SrAgIn (space group P$\bar{6}$2m), (10$\bar{1}$0) face, t$_{film}$ = 6.7 Å by r2SCAN+SOC -> WF 2.53 eV